DFT results

compound  symmetry  system  functional  specific surface energy [J/m2]
ordered Mg0.4Hg0.2Zn0.4Se  I-4m2  (100) slab, 8.3 Å film  DFT (PBEsol)  0.4